Calculated properties

Compound; System; Functional; Remark; Result
the reaction SiI* → I* + Si* on Si-terminated C49-TiSi2(021) (axes a < c < b); -; harmonic transition-state theory on optB88-vdW//rev-vdW-DF2; "the same calculation in rev-vdW-DF2 missed its lab check on barriers; the barrier may be too low, as DFT didn't follow the whole path"; "decadic logarithm of the forward rate coefficient in s⁻¹ at 200 °C 7.8; decadic logarithm of the forward rate coefficient in s⁻¹ at 300 °C 8.6; decadic logarithm of the forward rate coefficient in s⁻¹ at 400 °C 9.2; log10 of the backward rate constant in site⁻¹ s⁻¹ at 300 °C and unit coverages 5.5"
surface reaction SiF(ads) → F(ads) + Si(ads) on Si-terminated t-MoSi2(112), t = tetragonal; -; harmonic transition-state theory on RPBE//rev-vdW-DF2; the surface itself rearranges; "decadic logarithm of the forward rate coefficient in s⁻¹ at 200 °C 5.7; decadic logarithm of the forward rate coefficient in s⁻¹ at 300 °C 6.9; decadic logarithm of the forward rate coefficient in s⁻¹ at 400 °C 7.8; log10 of the backward rate constant in site⁻¹ s⁻¹ at 300 °C and unit coverages 1.0"
reaction Ni(cyclo[CCHCHCHCH])(Cp)* → Ni(Cp)* + cyclo[CCHCHCHCH]* on Al/Ni-terminated NiAl(110); -; harmonic transition-state theory on optB88-vdW//rev-vdW-DF2; "the same calculation in rev-vdW-DF2 missed its lab check on barriers; the saddle has no imaginary mode on a rigid slab"; "decadic logarithm of the forward rate coefficient in s⁻¹ at 200 °C 8.7; decadic logarithm of the forward rate coefficient in s⁻¹ at 300 °C 9.4; decadic logarithm of the forward rate coefficient in s⁻¹ at 400 °C 9.8; log10 of the backward rate constant in site⁻¹ s⁻¹ at 300 °C and unit coverages 7.5"
surface reaction Si3H8* + F* → SiH3SiH2SiH2* + HF* on the Si-terminated TaSi2(10-12) surface; -; harmonic transition-state theory on RPBE//rev-vdW-DF2; "a lower path, on which other bonds change too, may exist; only an estimate, as no saddle converged"; "log10 of the forward rate constant in s⁻¹ at 200 °C, per site at unit coverages -7.4; log10 of the forward rate constant in s⁻¹ at 300 °C, per site at unit coverages -3.7; log10 of the forward rate constant in s⁻¹ at 400 °C, per site at unit coverages -1.1; log10 of the backward rate constant in site⁻¹ s⁻¹ at 300 °C and unit coverages 0.1"
Langmuir–Hinshelwood step H2* + Cl* → HCl* + H* on Al/Sc-terminated Al3Sc(111); -; harmonic transition-state theory on r2SCAN+rVV10//rev-vdW-DF2; the same calculation in rev-vdW-DF2 missed its lab check on barriers; "log10 of the forward rate constant in s⁻¹ at 200 °C, per site at unit coverages -1.0; log10 of the forward rate constant in s⁻¹ at 300 °C, per site at unit coverages 1.3; log10 of the forward rate constant in s⁻¹ at 400 °C, per site at unit coverages 2.9; log10 of the backward rate constant in site⁻¹ s⁻¹ at 300 °C and unit coverages 10.8"
decomposition of chemisorbed or physisorbed CH3O to surface-bound HCHO and H on Co/Si-terminated CoSi(100); -; harmonic transition-state theory on optB88-vdW//rev-vdW-DF2; the same calculation in rev-vdW-DF2 missed its lab check on barriers; "decadic logarithm of the forward rate coefficient in s⁻¹ at 200 °C 5.3; decadic logarithm of the forward rate coefficient in s⁻¹ at 300 °C 6.5; decadic logarithm of the forward rate coefficient in s⁻¹ at 400 °C 7.4; log10 of the backward rate constant in site⁻¹ s⁻¹ at 300 °C and unit coverages 10.7"
Rh(CH2CHCH2)3(ads) → Rh(CH2CHCH2)2(CH2CHCH)(ads) + H(ads) on Rh(111) at a NH precoverage of 3.8 nm⁻²; 1.57 nm² cell; harmonic transition-state theory on RPBE//rev-vdW-DF2; "may be too fast, as any rise to the separated fragments isn't counted; the reactant is unbound in this method, so this means little"; "decadic logarithm of the forward rate coefficient in s⁻¹ at 200 °C 3.8; decadic logarithm of the forward rate coefficient in s⁻¹ at 300 °C 5.5; decadic logarithm of the forward rate coefficient in s⁻¹ at 400 °C 6.7"
*CH3CO → *CH3C + *O on RuAl(100) (Al-terminated); -; harmonic transition-state theory on RPBE//rev-vdW-DF2; -; "decadic logarithm of the forward rate coefficient in s⁻¹ at 200 °C 3.3; decadic logarithm of the forward rate coefficient in s⁻¹ at 300 °C 4.9; decadic logarithm of the forward rate coefficient in s⁻¹ at 400 °C 6.0; log10 of the backward rate constant in site⁻¹ s⁻¹ at 300 °C and unit coverages 8.3"
IrCl(CO)3* + H* → Ir(CO)3* + HCl* step on the (111) surface of Ir; -; harmonic transition-state theory on optB88-vdW//rev-vdW-DF2; the same calculation in rev-vdW-DF2 missed its lab check on barriers; "log10 of the forward rate constant in s⁻¹ at 200 °C, per site at unit coverages 2.1; log10 of the forward rate constant in s⁻¹ at 300 °C, per site at unit coverages 4.2; log10 of the forward rate constant in s⁻¹ at 400 °C, per site at unit coverages 5.6; log10 of the backward rate constant in site⁻¹ s⁻¹ at 300 °C and unit coverages 10.5"
*OBO → *BO + *O over Mo(110); -; harmonic transition-state theory on RPBE//rev-vdW-DF2; -; "decadic logarithm of the forward rate coefficient in s⁻¹ at 200 °C 6.3; decadic logarithm of the forward rate coefficient in s⁻¹ at 300 °C 7.5; decadic logarithm of the forward rate coefficient in s⁻¹ at 400 °C 8.3; log10 of the backward rate constant in site⁻¹ s⁻¹ at 300 °C and unit coverages 2.7"
the reaction CH3CN* → CH2CN* + H* on Ni/Si-terminated NiSi(111); -; harmonic transition-state theory on RPBE//rev-vdW-DF2; -; "decadic logarithm of the forward rate coefficient in s⁻¹ at 200 °C 1.3; decadic logarithm of the forward rate coefficient in s⁻¹ at 300 °C 3.3; decadic logarithm of the forward rate coefficient in s⁻¹ at 400 °C 4.7; log10 of the backward rate constant in site⁻¹ s⁻¹ at 300 °C and unit coverages 2.6; log10 of the fraction of gas-phase collisions with the surface that lead to reaction at 300 °C -7.3"
reaction TiF* + H* → Ti* + HF* on Al-terminated γ-TiAl(110); -; harmonic transition-state theory on RPBE//rev-vdW-DF2; "may include the slab's own magnetism; the saddle is only one stage's, and another may be higher; DFT didn't follow the whole path"; "log10 of the forward rate constant in s⁻¹ at 200 °C, per site at unit coverages -12.6; log10 of the forward rate constant in s⁻¹ at 300 °C, per site at unit coverages -8.1; log10 of the forward rate constant in s⁻¹ at 400 °C, per site at unit coverages -4.9"
decomposition of chemisorbed or physisorbed RhCl(PF3) to surface-bound Rh(PF3) and Cl on Al/Rh-terminated RhAl(110); -; harmonic transition-state theory on rev-vdW-DF2; "this method missed its lab check on barriers; the saddle has no imaginary mode on a rigid slab"; "decadic logarithm of the forward rate coefficient in s⁻¹ at 200 °C 8.8; decadic logarithm of the forward rate coefficient in s⁻¹ at 300 °C 9.5; decadic logarithm of the forward rate coefficient in s⁻¹ at 400 °C 9.9; log10 of the backward rate constant in site⁻¹ s⁻¹ at 300 °C and unit coverages 10.7"
dissociation of adsorbed CHNH into adsorbed CH and NH on the Al-terminated Al3Ti(110) surface; -; harmonic transition-state theory on RPBE//rev-vdW-DF2; -; "decadic logarithm of the forward rate coefficient in s⁻¹ at 200 °C 7.2; decadic logarithm of the forward rate coefficient in s⁻¹ at 300 °C 8.3; decadic logarithm of the forward rate coefficient in s⁻¹ at 400 °C 9.0; log10 of the backward rate constant in site⁻¹ s⁻¹ at 300 °C and unit coverages -1.2"
the reaction BH2F* → BHF* + H* on Ru(0001); -; harmonic transition-state theory on RPBE//rev-vdW-DF2; "a bond is so stretched that an adsorbate may be little more than its pieces; a reactant or product has no intact minimum"; "decadic logarithm of the forward rate coefficient in s⁻¹ at 200 °C 12.4; decadic logarithm of the forward rate coefficient in s⁻¹ at 300 °C 12.6; decadic logarithm of the forward rate coefficient in s⁻¹ at 400 °C 12.7"
decomposition CH2NC(CH3)NCH* → CH2NC(CH3)NC* + H* over Ni-terminated δ-Ni2Si(100), indexed with b < a < c; -; harmonic transition-state theory on optB88-vdW//rev-vdW-DF2; the same calculation in rev-vdW-DF2 missed its lab check on barriers; "decadic logarithm of the forward rate coefficient in s⁻¹ at 200 °C 7.1; decadic logarithm of the forward rate coefficient in s⁻¹ at 300 °C 8.2; decadic logarithm of the forward rate coefficient in s⁻¹ at 400 °C 9.0; log10 of the backward rate constant in site⁻¹ s⁻¹ at 300 °C and unit coverages 8.8"
decomposition of adsorbed SiIOC(CH3)(CHC(CH3)(O)) to adsorbed SiOC(CH3)(CHC(CH3)(O)) and adsorbed I on the Ru/Si-terminated (110) face of RuSi in the CsCl structure; -; harmonic transition-state theory on optB88-vdW//rev-vdW-DF2; the same calculation in rev-vdW-DF2 missed its lab check on barriers; "decadic logarithm of the forward rate coefficient in s⁻¹ at 200 °C 9.3; decadic logarithm of the forward rate coefficient in s⁻¹ at 300 °C 9.7; decadic logarithm of the forward rate coefficient in s⁻¹ at 400 °C 10.0; log10 of the backward rate constant in site⁻¹ s⁻¹ at 300 °C and unit coverages 9.1"
the reaction SiI3N(C(CH3)(NCH(CH3)2))(CH(CH3)2)* → SiI2N(C(CH3)(NCH(CH3)2))(CH(CH3)2)* + I* on Si-terminated NiSi2(111); -; harmonic transition-state theory on rev-vdW-DF2; "this method missed its lab check on barriers; a lower, chelated state may have been missed; the barrier may be too low, as DFT didn't follow the whole path"; "decadic logarithm of the forward rate coefficient in s⁻¹ at 200 °C 10.4; decadic logarithm of the forward rate coefficient in s⁻¹ at 300 °C 10.8; decadic logarithm of the forward rate coefficient in s⁻¹ at 400 °C 11.1"
loss of one H atom from adsorbed CH2OH to the surface, forming HCHO* and H*, on Si-terminated WSi2(112) in the tetragonal phase; -; harmonic transition-state theory on rev-vdW-DF2; this method missed its lab check on barriers; "decadic logarithm of the forward rate coefficient in s⁻¹ at 200 °C 5.3; decadic logarithm of the forward rate coefficient in s⁻¹ at 300 °C 6.5; decadic logarithm of the forward rate coefficient in s⁻¹ at 400 °C 7.3; log10 of the backward rate constant in site⁻¹ s⁻¹ at 300 °C and unit coverages 0.6"
the reaction AlH(CH3)Cl* → AlH(CH3)* + Cl* on Al-terminated Al3Ta(110); -; harmonic transition-state theory on r2SCAN+rVV10//rev-vdW-DF2; the same calculation in rev-vdW-DF2 missed its lab check on barriers; "decadic logarithm of the forward rate coefficient in s⁻¹ at 200 °C 8.0; decadic logarithm of the forward rate coefficient in s⁻¹ at 300 °C 9.0; decadic logarithm of the forward rate coefficient in s⁻¹ at 400 °C 9.6; log10 of the backward rate constant in site⁻¹ s⁻¹ at 300 °C and unit coverages 13.0; log10 of the fraction of gas-phase collisions with the surface that lead to reaction at 300 °C 0.0"
conversion of Al(N(CH3)2)Cl(ad) to AlCl(ad) + N(CH3)2(ad) on the mixed Al/Ir termination of IrAl(110); -; harmonic transition-state theory on rev-vdW-DF2; this method missed its lab check on barriers; "decadic logarithm of the forward rate coefficient in s⁻¹ at 200 °C 4.0; decadic logarithm of the forward rate coefficient in s⁻¹ at 300 °C 5.5; decadic logarithm of the forward rate coefficient in s⁻¹ at 400 °C 6.5; log10 of the backward rate constant in site⁻¹ s⁻¹ at 300 °C and unit coverages 9.8"
the reaction Rh(acac)2* + H* → Rh(acac)* + Hacac* on Si-terminated MnP-type RhSi(011) (axes b < a < c); Hacac: acetylacetone (enol), acac: acetylacetonate; harmonic transition-state theory on rev-vdW-DF2; this method missed its lab check on barriers; "log10 of the forward rate constant in s⁻¹ at 200 °C, per site at unit coverages 0.3; log10 of the forward rate constant in s⁻¹ at 300 °C, per site at unit coverages 2.5; log10 of the forward rate constant in s⁻¹ at 400 °C, per site at unit coverages 4.1; log10 of the backward rate constant in site⁻¹ s⁻¹ at 300 °C and unit coverages 2.1"
reaction Al(acac)(CH3)* → Al(CH3)* + acac* on Cu(111); acac: acetylacetonate; harmonic transition-state theory on RPBE//rev-vdW-DF2; -; "decadic logarithm of the forward rate coefficient in s⁻¹ at 200 °C -9.0; decadic logarithm of the forward rate coefficient in s⁻¹ at 300 °C -5.0; decadic logarithm of the forward rate coefficient in s⁻¹ at 400 °C -2.3; log10 of the backward rate constant in site⁻¹ s⁻¹ at 300 °C and unit coverages 11.4"
reaction Ti(N(CH3)2)2(NH)* → Ti(N(CH3)2)2N* + H* on N/Ti-terminated TiN(100); -; harmonic transition-state theory on r2SCAN+rVV10//rev-vdW-DF2; the same calculation in rev-vdW-DF2 missed its lab check on barriers; "decadic logarithm of the forward rate coefficient in s⁻¹ at 200 °C 0.7; decadic logarithm of the forward rate coefficient in s⁻¹ at 300 °C 2.7; decadic logarithm of the forward rate coefficient in s⁻¹ at 400 °C 4.1; log10 of the backward rate constant in site⁻¹ s⁻¹ at 300 °C and unit coverages 6.4"